{"compound": "low-density a-InGaZnO4 (ρ = 4.75 g/cm³)", "system": "O atom (bonded to 1 Ga and 2 Zn; 3.51 Å from the defect) at an O vacancy holding one H (charge +1; as H on metal; the missing O was bonded to 1 Ga and 2 Zn; nearest metals Ga at 1.8 Å, Zn at 2.1 Å, Zn at 2.8 Å, In at 3.1 Å and Ga at 3.7 Å)", "method": "r2SCAN", "remark": "not checked against measurements; a learned potential made the glass; without the cell's charged background, about 0.2 eV higher per unit of positive charge; with the core hole its sign may differ", "ΔE_B(O 1s, initial state) with respect to the pristine-film O average [eV]": -0.18, "initial-state O 1s core-level binding energy shift relative to the same atom in the defect-free structure [eV]": 0.23}